First-principles data

Calculations on Pca2₁ HfO$_2$ with 6.25% Co on cation sites, compensated by vacancies on 3.12% of O sites (cell relaxed to zero stress, single Hf$_{30}$Co$_2$O$_{62}$ SQS, all units switched together via the tetragonal structure) with r²SCAN (remark: not checked against measurements) yield an energy difference between the reversed and initial states at fixed dopant positions of 18.9 meV per formula unit and a half the switched polarization along c of 44.6 μC cm⁻².
Calculations on polar o-ZrO$_2$ co-doped on the cation sublattice with Gd (6.25%) and Ta (6.25%) (cell relaxed to zero stress, single Zr$_{28}$Gd$_2$Ta$_2$O$_{64}$ SQS, all units switched together via the tetragonal structure) with r²SCAN (remark: not checked against measurements) yield an energy difference between the reversed and initial states at fixed dopant positions of -4.3 meV per formula unit and a half the switched polarization along c of 50.6 μC cm⁻².
With PBEsol, we obtain for polar orthorhombic (Pca21) Hf0.5Zr0.5O2 with Ti on 3.12% of the cation sites (stress-free, one quasi-random Zr16Hf15TiO64 cell, uniform polarization reversal with the polar and spacer layers swapping roles) (remark: not checked against measurements) an energy difference between the reversed and initial states at fixed dopant positions of 0.3 meV per formula unit and a half the switched polarization along c of 54.5 μC cm⁻².
Calculations on polar orthorhombic (Pca21) HfO2 with Al on 6.25% of the cation sites and compensating vacancies on 1.56% of the O sites, with the dopants filling adjacent cation planes in turn, normal to the polar phase's c axis (stress-free, Hf30Al2O63 cell, uniform polarization reversal with the polar and spacer layers swapping roles) with r2SCAN+rVV10 (remark: not checked against measurements) yield an energy difference between the reversed and initial states at fixed dopant positions of 25.4 meV per formula unit and a half the switched polarization along c of 47.3 μC cm⁻².
Calculations on Zr-doped o-HfO$_2$ (Pca2₁) at 25% of the cation sites, with the dopants layered in successive adjacent cation planes perpendicular to b (stress-free Hf$_{24}$Zr$_8$O$_{64}$ supercell, uniform polarization switching with interchange of the polar and nonpolar layers) with r²SCAN (remark: not checked against measurements) yield an energy difference between the reversed and initial states at fixed dopant positions of 0.0 meV per formula unit and a half the switched polarization along c of 52.1 μC cm⁻².
Calculations on wurtzite Al$_{0.67}$Sc$_{0.33}$N in which Mg replaces 12.5% of the cations and 4.17% of the N sites are left vacant for charge compensation (fully relaxed, one Al$_{26}$Sc$_{16}$Mg$_6$N$_{46}$ SQS, uniform switching through the layered hexagonal (P6_3/mmc) structure) with r2SCAN+rVV10 (remark: not checked against measurements) yield an energy difference between the reversed and initial states at fixed dopant positions of 13.7 meV per formula unit.
Calculations on polar orthorhombic HfO$_2$ (space group Pca2_1) with 12.5% of the cations replaced by Sc and 6.25% of the anions replaced by F (unstressed, a single quasi-random Hf$_{28}$Sc$_4$O$_{60}$F$_4$ supercell, uniform P reversal in which polar and spacer layers trade places) with LDA (remark: not checked against measurements) yield an energy difference between the reversed and initial states at fixed dopant positions of 60.2 meV per formula unit and a half the switched polarization along c of 53.2 μC cm⁻².
Calculations on polar orthorhombic (Pca21) Hf0.5Zr0.5O2 with Be on 3.12% of the cation sites and compensating vacancies on 1.56% of the O sites (stress-free, one quasi-random Zr16Hf15BeO63 cell, uniform polarization reversal with the polar and spacer layers swapping roles) with LDA (remark: not checked against measurements) yield an energy difference between the reversed and initial states at fixed dopant positions of 6.0 meV per formula unit and a half the switched polarization along c of 50.1 μC cm⁻².
Calculations on polar orthorhombic (space group No. 29) HfO$_2$ co-substituted with Al (6.25% of cation sites) and Si (3.12% of cation sites) plus compensating O-site vacancies (1.56% of O sites) (unstressed, a single quasi-random Hf$_{29}$Al$_2$SiO$_{63}$ supercell, uniform P reversal in which polar and spacer layers trade places) with PBEsol (remark: not checked against measurements) yield an energy difference between the reversed and initial states at fixed dopant positions of 20.0 meV per formula unit and a half the switched polarization along c of 38.0 μC cm⁻².
With r²SCAN, we obtain for polar o-ZrO$_2$ co-doped on the cation sublattice with Y (3.12%) and Nb (3.12%) (unstressed, a single quasi-random Zr$_{30}$YNbO$_{64}$ supercell, uniform P reversal in which polar and spacer layers trade places) (remark: not checked against measurements) an energy difference between the reversed and initial states at fixed dopant positions of 0.3 meV per formula unit and a half the switched polarization along c of 51.2 μC cm⁻².
Calculations on polar orthorhombic (Pca21) Hf0.5Zr0.5O2 with Ti on 6.25% of the cation sites ((001) film at +1% biaxial strain, one quasi-random Hf15Zr15Ti2O64 cell, uniform polarization reversal through the tetragonal structure) with r2SCAN+rVV10 (remark: not checked against measurements; the tetragonal structure is distorted) yield an energy difference between the reversed and initial states at fixed dopant positions of 2.6 meV per formula unit and a half the switched polarization along c of 48.5 μC cm⁻².
Calculations on polar o-ZrO$_2$ co-doped on the cation sublattice with Lu (6.25%) and Ta (6.25%) (cell relaxed to zero stress, single Zr$_{28}$Lu$_2$Ta$_2$O$_{64}$ SQS, all units switched together via the tetragonal structure) with r²SCAN (remark: not checked against measurements) yield an energy difference between the reversed and initial states at fixed dopant positions of -2.7 meV per formula unit and a half the switched polarization along c of 51.4 μC cm⁻².
Calculations on polar orthorhombic (Pca21) HfO2 with Mg on 3.12% of the cation sites and compensating vacancies on 1.56% of the O sites ((001) film at -2% biaxial strain, one quasi-random Hf31MgO63 cell, uniform polarization reversal with oxygen crossing the cation planes, through Pbcm) with LDA (remark: not checked against measurements) yield an energy difference between the reversed and initial states at fixed dopant positions of -0.1 meV per formula unit and a half the switched polarization along c of 66.2 μC cm⁻².
With r2SCAN+rVV10, we obtain for Pca2₁ HfO$_2$ with 3.12% Ca on cation sites, compensated by vacancies on 1.56% of O sites ((001) epitaxial film, biaxial strain of +3%, alloy modelled by one Hf$_{31}$CaO$_{63}$ SQS, spatially uniform switching via a tetragonal structure) (remark: not checked against measurements; the tetragonal structure is no minimum here, so the path may pass by others) an energy difference between the reversed and initial states at fixed dopant positions of 10.9 meV per formula unit and a half the switched polarization along c of 37.6 μC cm⁻².
Calculations on polar orthorhombic (Pca21) ZrO2 with Sc on 6.25% of the cation sites and F on 3.12% of the anion sites (stress-free, one quasi-random Zr30Sc2O62F2 cell, uniform polarization reversal with the polar and spacer layers swapping roles) with r2SCAN+rVV10 (remark: not checked against measurements) yield an energy difference between the reversed and initial states at fixed dopant positions of 33.8 meV per formula unit and a half the switched polarization along c of 51.4 μC cm⁻².
With LDA, we obtain for polar orthorhombic (space group No. 29) HfO$_2$ co-substituted with Y (6.25% of cation sites) and Si (3.12% of cation sites) plus compensating O-site vacancies (1.56% of O sites) (unstressed, a single quasi-random Hf$_{29}$Y$_2$SiO$_{63}$ supercell, uniform P reversal in which polar and spacer layers trade places) (remark: not checked against measurements; includes an atom's hop to another site) an energy difference between the reversed and initial states at fixed dopant positions of 22.9 meV per formula unit and a half the switched polarization along c of 47.3 μC cm⁻².
With r2SCAN+rVV10, we obtain for polar orthorhombic (Pca21) Hf0.5Zr0.5O2 with Gd on 12.5% of the cation sites and Ta on 12.5% of the cation sites (stress-free, one quasi-random Hf12Zr12Gd4Ta4O64 cell, uniform polarization reversal with the polar and spacer layers swapping roles) (remark: not checked against measurements) an energy difference between the reversed and initial states at fixed dopant positions of -10.8 meV per formula unit and a half the switched polarization along c of 52.4 μC cm⁻².
With r²SCAN, we obtain for polar o-HfO$_2$ co-doped on the cation sublattice with Gd (6.25%) and Nb (6.25%) (unstressed, a single quasi-random Hf$_{28}$Gd$_2$Nb$_2$O$_{64}$ supercell, uniform P reversal in which polar and spacer layers trade places) (remark: not checked against measurements) an energy difference between the reversed and initial states at fixed dopant positions of -1.8 meV per formula unit and a half the switched polarization along c of 51.5 μC cm⁻².
Calculations on Pca2₁ Hf$_{0.5}$Zr$_{0.5}$O$_2$ with 6.25% Sc on cation sites, compensated by vacancies on 1.56% of O sites (ε = +3% (biaxial), (111) film, Hf$_{15}$Zr$_{15}$Sc$_2$O$_{63}$ SQS supercell, uniform P reversal, spacer and polar layers trading places) with r2SCAN+rVV10 (remark: not checked against measurements) yield an energy difference between the reversed and initial states at fixed dopant positions of -0.2 meV per formula unit, a half the switched polarization along c of 39.3 μC cm⁻² and a spontaneous polarization P$_s$ perpendicular to the film plane of 22.1 μC cm⁻².
With PBEsol, we obtain for Pca2₁ Hf$_{0.5}$Zr$_{0.5}$O$_2$ with 3.12% Ca on cation sites, compensated by vacancies on 1.56% of O sites (unstressed, a single quasi-random Zr$_{16}$Hf$_{15}$CaO$_{63}$ supercell, uniform P reversal in which polar and spacer layers trade places) (remark: not checked against measurements) an energy difference between the reversed and initial states at fixed dopant positions of 17.4 meV per formula unit and a half the switched polarization along c of 49.9 μC cm⁻².
With r2SCAN+rVV10, we obtain for polar orthorhombic (Pca21) HfO2 with Ce on 6.25% of the cation sites ((111) film at -1% biaxial strain, one quasi-random Hf30Ce2O64 cell, uniform polarization reversal with the polar and spacer layers swapping roles) (remark: not checked against measurements) an energy difference between the reversed and initial states at fixed dopant positions of 0.0 meV per formula unit, a half the switched polarization along c of 53.2 μC cm⁻² and a spontaneous polarization P$_s$ perpendicular to the film plane of 31.4 μC cm⁻².
With r2SCAN+rVV10, we obtain for polar orthorhombic (Pca21) HfO2 with Fe on 6.25% of the cation sites and compensating vacancies on 1.56% of the O sites (stress-free, one quasi-random Hf30Fe2O63 cell, uniform polarization reversal with the polar and spacer layers swapping roles) (remark: not checked against measurements) an energy difference between the reversed and initial states at fixed dopant positions of 12.0 meV per formula unit and a half the switched polarization along c of 50.3 μC cm⁻².
Calculations on Pca2₁ HfO$_2$ with 6.25% In on cation sites, compensated by vacancies on 1.56% of O sites (unstressed, a single quasi-random Hf$_{30}$In$_2$O$_{63}$ supercell, uniform P reversal in which polar and spacer layers trade places) with LDA (remark: not checked against measurements) yield an energy difference between the reversed and initial states at fixed dopant positions of 10.0 meV per formula unit and a half the switched polarization along c of 52.9 μC cm⁻².
Calculations on polar o-ZrO$_2$ co-doped on the cation sublattice with Lu (3.12%) and Nb (3.12%) (unstressed, a single quasi-random Zr$_{30}$LuNbO$_{64}$ supercell, uniform P reversal in which polar and spacer layers trade places) with LDA (remark: not checked against measurements) yield an energy difference between the reversed and initial states at fixed dopant positions of 0.0 meV per formula unit and a half the switched polarization along c of 56.5 μC cm⁻².